Calculated properties

Pb2BiTaO6 [Amm2], +1% biaxial strain in the (001) plane, other dimensions held by GGA-PBEsol => mean distance to the nearest neighbour 2.074 Å, shortest distance from Ta to its first shell of neighbours 1.847 Å, longest distance from Ta to its first shell of neighbours 1.927 Å